Calculated properties

Compound & System & Method & Remark & Result \\
\hline
clean RuAl(110) surface & recoil ejection of Al from the surface, kick along the outward normal to the Al atom, which has 6 Al-Ru and 4 Al-Al bonds to the surface and lies 0.01 Å below the highest atom, 1.00 nm² cell at 0 K & r2SCAN molecular dynamics & not checked against measurements; r2SCAN probably overstates the slab's magnetism & outward E$_{kin}$ of Al after escape (estimate for 7.821 eV recoil) 0.65 eV; outward E$_{kin}$ of Al after escape (estimate for 10.3 eV recoil) 3.11 eV \\
CH$_3$C(CH)CH$_3$/Cu(111) adsorption system & - & rev-vdW-DF2 & this method missed its lab check & E$_f$ (vs. CH$_4$(g), H$_2$(g)) 3.66 eV \\
SiF$_2$(ads) on clean Ir(111) & non-dissociative adsorption, θ = 0.98 nm⁻² & rev-vdW-DF2 & the same calculation in r2SCAN+rVV10 missed its lab check & adsorption energy (negative if bound) -3.06 eV \\
elementary step WBr* + H* → W* + HBr* on tetragonal WSi$_2$(112) with Si termination & - & harmonic transition-state theory on rev-vdW-DF2 & this method missed its lab check on barriers; no saddle was found on the path & log10 of the forward rate coefficient in s⁻¹ per surface site at 200 °C, for unit coverages of the reactants -16.3; log10 of the forward rate coefficient in s⁻¹ per surface site at 300 °C, for unit coverages of the reactants -10.9; log10 of the forward rate coefficient in s⁻¹ per surface site at 400 °C, for unit coverages of the reactants -7.1 \\